First-principles data

Task: estimate the DFT-HSE06 result for BaCuO4 (P-1).
Answer: E_f -1.0 eV per atom

Task: estimate the OFR2 result for K7TaO6 (R3).
Answer: E_f -1.7 eV per atom

Task: estimate the DFT-r2SCAN result for CaPtP (P6_3/mmc).
Answer: E_f -1.3 eV per atom

Task: estimate the DFT-r2SCAN result for Fr5HF4 (I4/m).
Answer: E_f -2.3 eV per atom

Task: estimate the PET-OMat-S (machine-learned potential) result for ZrPtGe (F-43m).
Answer: E_f -1.0 eV per atom

Task: estimate the DFT-r2SCAN result for WRuAg2 (I-4m2).
Answer: E_f 0.6 eV per atom

Q: What does DFT-HSE06 give for LaPtZnAl2 (I4mm)?
A: The E_f is -0.9 eV per atom.

Q: What does MACE-MPA-0 (machine-learned potential) give for Mg2Zr2Zn (I4/mmm)?
A: The E_f is -0.1 eV per atom.

Q: What does DFT-HSE06 give for Al4Sb3Se (Pmm2)?
A: The E_f is -0.1 eV per atom.

Task: estimate the SevenNet-l3i5 (machine-learned potential) result for Ti5VAl2C4 (P3m1).
Answer: E_f -0.8 eV per atom

Q: What does PET-OMat-S (machine-learned potential) give for ScAlN2 (Pmm2)?
A: The E_f is -1.5 eV per atom.

Task: estimate the r2SCAN+D3(BJ) result for BeGaAlSe4 (I-4).
Answer: E_f -0.9 eV per atom